| Crystal | System | Functional | Remark | Result |
|---|---|---|---|---|
| N on O's site in amorphous Ga-Zn oxide (Ga:Zn = 2:1) | at an O site originally bonded to Ga at 1.82 Å, Ga at 1.84 Å, Zn at 1.95 Å | HISS | a learned potential made the glass; not checked against measurements, and a related check on crystals missed; a single hole may be bound too weakly; one site in one model | U_eff 0.84 eV |
| substitutional P on an In site near the Al$_{2}$O$_{3}$/InP(001) interface with In-terminated InP | 0.9 Å into the InP from interface 1, the upper cation-terminated (001) face of InP against Al2O3, at a site bonded to 3 O + 2 P | HISS | one site in one model; a charge may be bound only by the small cell; the same calculation in HSE06 missed its lab check | effective correlation energy U_eff at charge state -1 0.67 eV |
| molecular O$_{2}$ interstitial defect in a-InGaZnO$_{4}$ | adjacent to a void, where the 0 charge state is a spin-triplet O$_{2}$ molecule with one O coordinated to In at 2.62 Å and the other to no cation | DD-PBE0 | a learned potential made the glass; not checked against measurements, and a related check on crystals missed; one site in one model; includes a lasting rearrangement of the glass | U_eff -0.05 eV |
| N dopant at the O site of amorphous In-Ga-O with cation ratio In:Ga = 2:1 | where the host O had one 1.90 Å bond to Ga and three bonds to In of 2.14, 2.20 and 2.43 Å | r²SCAN | a learned potential made the glass; not checked against measurements, and a related check on crystals missed; a single hole may be bound too weakly; one site in one model | U_eff 0.06 eV |